With r2SCAN meta-GGA, we obtain for ThCr2Si2-type SrCo2Si2 (I4/mmm) a mean phonon frequency (Sr) of 133 cm-1, a mean phonon frequency (Co) of 229 cm-1 and a mean phonon frequency (Si) of 321 cm-1.

Calculations on electrons in Au2HfTe3 (C2/m) with HSE06 with spin–orbit coupling yield a Seebeck coefficient at 600 K (doping 1e+18 per cm³) of -643 μV/K, a Seebeck coefficient at 600 K (doping 1e+19 per cm³) of -465 μV/K, a Seebeck coefficient at 600 K (doping 1e+20 per cm³) of -271 μV/K and a Seebeck coefficient at 600 K (doping 1e+21 per cm³) of -91 μV/K.

With HSE06 with spin–orbit coupling, we obtain for holes in Li3IrH6 (Pnma) a Seebeck coefficient at 900 K (doping 1e+18 per cm³) of 819 μV/K, a Seebeck coefficient at 900 K (doping 1e+19 per cm³) of 620 μV/K, a Seebeck coefficient at 900 K (doping 1e+20 per cm³) of 423 μV/K and a Seebeck coefficient at 900 K (doping 1e+21 per cm³) of 230 μV/K.

Calculations on Cu1 In1 Se2 (I$\bar{4}$2m, tetragonal) with r2SCAN+rVV10 yield a highest phonon frequency of 308 cm-1, a highest longitudinal phonon frequency at gamma of 307 cm-1, a mean phonon frequency of 137 cm-1, a Debye temperature of the mean phonon frequency of 263 K, a widest phonon gap of 71 cm-1 and a zero point energy of 25.5 meV/atom. In experiments on Cu1 In1 Se2 (I-42d), the Debye temperature is 222 K.